DFT results

formula, space group, case, method, remark, result
alpha-ThSi2-type LaSi2, -, -, DFT (PBE), -, V/N 21.7 A^3/atom
GeSb2S4, -, two-dimensional (2D) nanosheet, DFT-LDA, doubtful, electron affinity χ 5.96 eV
Ca3La3Pb2, R-3m, 1 + 1 superlattice, PET-MAD-S 1.6 (machine-learned potential), -, V/N 32.7 A^3/atom
Y2Te2Se, -, "two-dimensional (2D) nanosheet, two monolayers in the same orientation, tellurium above tellurium", hybrid DFT (HSE06), -, theoretical E_gap 1.27 eV
ordered GeS0.5Se0.5, #8, -, LAK, doubtful, orientationally averaged effective hole mass (harmonic average) 0.067 m₀
WTaCN, #156, 4/4 SL, DFT-LDA, -, density 12.97 g/cm^3; mean nearest-neighbour (NN) spacing 1.980 Å; a-axis length 3.110 Å; unit-cell edge length c 23.89 Å; mean nearest-neighbour (NN) distance of nitrogen for a coordination number of 4 2.040 Å; mean nearest-neighbour (NN) distance of carbon for a coordination number of 4 2.037 Å
ordered Nb0.5Ta0.5S0.75Te0.75Se0.5, #156, -, DFT (r2SCAN), -, theoretical E_gap 0.00 eV
ZnPbCdMgTe4, #8, 1/1 SL, DFT (PBE), -, mean nearest-neighbour (NN) distance of cadmium for a coordination number of 4 2.878 Å; mean nearest-neighbour (NN) distance of lead for a coordination number of 4 3.128 Å
NiRuGeSi, #6, -, DFT-LDA, doubtful: it includes the strain energy of another functional's geometry, heat of formation -0.45 eV atom⁻¹
Y3GaC (yttrium gallium carbide), #221, -, optB88-vdW, -, V/N 22.8 A^3/atom
HfSTe, -, two-dimensional (2D) nanosheet, MS2, -, work function φ 4.78 eV
Sb2SeTe2, -, sheet, MS2, doubtful: it includes the strain energy of another functional's geometry, heat of formation -0.12 eV atom⁻¹